Calculated properties

Compound  Case  Functional  κ$_{Eckart}$ (highest TS, 100 °C)  κ$_{Eckart}$ (highest TS, 200 °C)  κ$_{Eckart}$ (highest TS, 300 °C)  κ$_{Eckart}$ (highest TS, 400 °C)
the gas-phase reaction MoH2Cp2 + Si(OH)4 → MoH2(OSi(OH)3)Cp + CpH  second reactant: a molecular model of a silanol, in a model with no Si-H; surface modeled: silica  ωB97M-V//ωB97X-D3(BJ)  3.3  2.1  1.6  1.4
the gas-phase reaction Hf(CH3O)(MeCp)2(CH3) + cyclo[OSiH2OSiH2] → Hf(OSiH2OSiH2CH3)(CH3O)(MeCp)2  second reactant: a molecular model of a siloxane ring of two Si; surface modeled: silica  ωB97M-V//ωB97X-D3(BJ)  1  1  1  1